Computed values

1. GaB4As3PSb (P1), uniaxial strain ∥ [100]: -2.4%: SG4 volume 15 A^3/atom